First-principles data

We ran r2SCAN on Ti substituting for Si at the tetragonal WSi2(110)/N-terminated TiN(111) coincidence interface (minimum-energy site, areal solute density 1/0.71 nm⁻², commensurate 4:9 surface cells, θ = 0.2°, ε(TiN) = 1.2%, 0.4%) (remark: an idealized interface, with no sites tried inside the TiN) and found that its shortest Ti–N interatomic distance involving the solute is 1.98 angstrom, its shortest Ti–Si interatomic distance involving the solute is 2.53 angstrom, its Bader charge of the titanium solute is 1.66 e and its volume of the Voronoi polyhedron around the Ti solute is 13.7 Å^3.